## MoO3-II, atomically thin sheet, 2 layers
r2SCAN+rVV10 results
energy of cleavage: 0.42 J/m2

## Heusler MnCo2Si(110), 3.9 Å film
DFT-PBE results
net spin moment: 1.10 μB per atom